First-principles data

r2SCAN+rVV10 gives cubic SrMg(100) on top of rock-salt lithium fluoride (100) a minimum interfacial distance of 2.21 Å and an interface dipole of 1.70 eV.
r2SCAN+rVV10 gives hexagonal cobalt(10-10) on top of rock-salt lithium fluoride (100) a minimum interfacial distance of 2.37 Å and an interface dipole of 1.32 eV.
r2SCAN+rVV10 gives I-42d CuGaSe2(110) on Pnma LaGaO3(100) a work of separation of 1.22 J/m^2, a minimum interfacial distance of 1.89 Å and an interface dipole of 1.29 eV.
r2SCAN+rVV10 with HSE06 band edges predicts that Fm-3m BaF2(111) on Fm-3m PbSe(111) has a valence band offset ΔE_v (positive if lower in PbSe) of -5.15 eV and a conduction band offset ΔE_c (positive if lower in PbSe) of 3.37 eV.